[La(NH2OH)(OH)(H2O)6]²⁺ dissolved in water (square antiprismatic, singlet, ligand bound by 1 amine N, protonated at O on N; ligand, in any protonation state: hydroxylamine) was studied in ωB97M-V/SMD//B3LYP-D4 with no outer waters, where its La partial atomic charge (IAO) equals 1.72 e, its IAO fragment charge of the NH2OH ligand equals 0.02 e, its mean IAO partial charge on the H₂O ligands equals 0.14 e, its net IAO charge on coordinated hydroxide equals -0.57 e and its IAO partial charge of the most positively charged hydrogen atom equals 0.427 e.